Computed values

The (110) surface plane of ZrAl3 [I4/mmm] (D023 structure, 17.0 Å slab, relaxed in the 1×1 cell, a cut that shares one atomic plane's atoms between the two sides, with Al outermost on both sides, for the outermost Al atom) was studied in r²SCAN (remark: r2SCAN probably overstates the clean faces' magnetism), where its outward displacement from the bulk site equals -0.23 Å, its lateral displacement from the bulk site equals 0.00 Å, its Bader charge equals -0.25 e and its shortest Al-Al distance equals 2.688 Å. The non-close-packed step running along [1-100] on the (0001) surface of Ti [P63/mmc] (mean for Ti atoms coordinated by 10 atoms within 3.41 Å, non-reconstructed (11-29) vicinal with terraces of width 6.5 Å, averaged over the alternating pair of single-height steps) was studied in PBEsol, where its outward displacement from the bulk site (normal to the vicinal surface) equals -0.11 Å, its mean change in its bond lengths from the bulk equals -1.0 % and its centre of its occupied d states (relative to the Fermi level) equals -1.14 eV. The (311) surface of Rh [Fm-3m] (16.0 Å slab, relaxed in the 1×1 cell, cut between atomic planes 1.15 Å apart, for the outermost Rh atom) was studied in r²SCAN (remark: r2SCAN probably overstates the clean faces' magnetism), where its outward displacement from the bulk site equals -0.15 Å, its lateral displacement from the bulk site equals 0.03 Å, its Bader charge equals -0.04 e and its shortest Rh-Rh distance equals 2.586 Å. Within r²SCAN, the (110) surface plane of TaN [Fm-3m] (15.5 Å slab, relaxed in the 1×1 cell, a cut that shares one atomic plane's atoms between the two sides, with N outermost on one side and Ta on the other, on the side cut with Ta outermost, for the outermost N atom) (remark: in r2SCAN the structure is unstable, or nearly so, even before it's strained; may depend on the slab's thickness; r2SCAN probably overstates the clean faces' magnetism; the clean faces are a reconstruction, which may need heat to form; the slab may have begun to change phase, so it may depend on the thickness; the slab has begun to turn into another phase) is found to have an outward displacement from the bulk site of 1.37 Å, a lateral displacement from the bulk site of 2.55 Å, a Bader charge of -1.64 e and a shortest N-Ta distance of 2.076 Å. Within r²SCAN, the (101) surface plane of PdSi [Pnma] (MnP-type lattice, b < a < c, 16.5 Å slab in a relaxed 1×1 cell, cleavage between atomic planes with 0.85 Å separation, both surfaces ending in Si, the Pd atom 2.07 Å deeper than the outermost atom) is found to have an outward displacement from the bulk site of -0.02 Å, a lateral displacement from the bulk site of 0.00 Å, a Bader charge of -0.73 e and a shortest Pd-Si distance of 2.41 Å. A kink in the close-packed type-B ledge, whose riser is a triangular microfacet, on the (111) surface of Co [Fm-3m] (unreconstructed, from vicinal (13 15 7), kink spacing 8.6 Å, terrace width 7.1 Å, averaged over Co atoms with coordination number 11 (cutoff 2.94 Å)) was studied in PBEsol, where its outward displacement from the bulk site (normal to the vicinal surface) equals 0.04 Å, its mean change in its bond lengths from the bulk equals -0.3 %, its centre of its occupied d states (relative to the Fermi level) equals -2.23 eV and its atomic magnetic moment equals 1.62 μB. Within r²SCAN, the (100) surface plane of CoSi [P213] (B20 structure, 17.5 Å slab, relaxed in the 1×1 cell, cut between atomic planes 1.28 Å apart, with Co and Si outermost on both sides, for the Co atom 2.15 Å below the outermost atom) (remark: r2SCAN probably overstates the clean faces' magnetism) is found to have an outward displacement from the bulk site of -0.01 Å, a lateral displacement from the bulk site of 0.03 Å, a Bader charge of -0.52 e, a shortest Co-Si distance of 2.285 Å and an atomic magnetic moment of 0.48 μB. Within r²SCAN, the (10-10) surface plane of MoP [P-6m2] (molybdenum atom 1.04 Å under the outermost atom on the P-terminated face of a relaxed 16.8 Å WC-type slab, 1×1 surface unit cell, cut between layers 1.87 Å apart, back face Mo-terminated) (remark: r2SCAN probably overstates the clean faces' magnetism) is found to have an outward displacement from the bulk site of -0.06 Å, a lateral displacement from the bulk site of 0.00 Å, a Bader charge of 0.87 e, a shortest Mo-P distance of 2.415 Å and an atomic magnetic moment of 0.00 μB. The (001) surface plane of Mo2C [Pbcn] (ζ-Fe2N-type structure, axes a < c < b, 15.6 Å slab, relaxed in the 1×1 cell, a cut that shares one atomic plane's atoms between the two sides, with C outermost on both sides, for the Mo atom 0.83 Å below the outermost atom) was studied in r²SCAN, where its outward displacement from the bulk site equals -0.11 Å, its lateral displacement from the bulk site equals 0.14 Å, its Bader charge equals 0.67 e and its shortest Mo-C distance equals 1.94 Å. The step along [1-10] on the (110) surface of Ir [Fm-3m] (unreconstructed, one layer high, from the vicinal (5 5 -1) surface with terraces 9.6 Å wide, mean over the Ir atoms with 11 neighbours within 3.25 Å) was studied in PBEsol, where its outward displacement from the bulk site (normal to the vicinal surface) equals 0.06 Å, its mean change in its bond lengths from the bulk equals -0.2 % and its centre of its occupied d states (relative to the Fermi level) equals -3.68 eV. Within r²SCAN, the (110) surface plane of NbAl3 [I4/mmm] (D0₂₂ structure, 16.3 Å slab relaxed in the 1×1 surface cell, cleaved between planes 1.35 Å apart, one face terminated by Al alone and the other by Nb and Al, outermost Al atom on the Nb+Al face) (remark: r2SCAN probably overstates the clean faces' magnetism) is found to have an outward displacement from the bulk site of 0.05 Å, a lateral displacement from the bulk site of 0.00 Å, a Bader charge of 0.18 e and a shortest Al-Nb distance of 2.715 Å. Within r²SCAN, the (100) surface plane of Rh2Si [Pnma] (Co2Si-type structure, axes b < a < c, 16.4 Å slab, relaxed in the 1×1 cell, cut between atomic planes 0.72 Å apart, with Rh outermost on both sides, on one of the slab's two faces, for the Rh atom 0.94 Å below the outermost atom) is found to have an outward displacement from the bulk site of 0.03 Å, a lateral displacement from the bulk site of 0.06 Å, a Bader charge of -0.57 e and a shortest Rh-Si distance of 2.395 Å. Within r²SCAN, the (100) surface plane of BaTiO3 [P4mm] (tetragonal perovskite structure, 15.9 Å slab, relaxed in the 1×1 cell, cut between atomic planes 1.99 Å apart, with Ti and O outermost on one side and Ba and O on the other, on the side cut with Ti and O outermost, for the O atom 0.04 Å below the outermost atom) (remark: in r2SCAN the structure is unstable, or nearly so, even before it's strained; may depend on the slab's thickness) is found to have an outward displacement from the bulk site of -0.02 Å, a lateral displacement from the bulk site of 0.07 Å, a Bader charge of -1.18 e and a shortest O-Ti distance of 1.773 Å.